We ran PET-MAD-S 1.6 (machine-learned potential) on 4H-SiC (P63mc) (started as P63mc (form 2)) and found that its total-energy difference E − E_R3m is 0.07 meV atom⁻¹. We ran SCAN on BaNa4S2Br2 (#123) and found that its theoretical minimum direct band gap is 2.703 eV. When TaLaBa2O6 (#148) (pressurized to 4 GPa) is calculated with PBE0@PBE, the theoretical bandgap energy is 6.12 eV. We ran PBE0 on Cd2SSe (#8) and found that its theoretical bandgap energy is 2.37 eV. We ran GGA-PBE on BiZnPd2 (#225) (constrained to the Pd2AgBi lattice) and found that its average DOS within approximately ±0.2 eV of the Fermi level is 0.312 states/eV per atom, its average Fermi velocity is 7.462 10⁵ m/s, its isotropic shear modulus μ (Hill approximation) is 14.73 GPa, its Hill Young's modulus EH is 41.98 GPa, its C11 is 108.8 GPa and its C12 is 85.50 GPa. When ZnHgCdSe3 (#44) is calculated with GGA-PBE, the E_f is -0.52 eV atom⁻¹. When ZrWSe4 (#187) (constrained to the WMoSe4 lattice) is calculated with optB88-vdW, the theoretical bandgap energy is 0.00 eV. We ran r²SCAN on antiperovskite Ca3SnO (Pm-3m) (+1.5% biaxial strain in the (001) plane) and found that its minimum optical phonon frequency ω_min at the Γ point (imaginary modes negative) is 109.3 1/cm.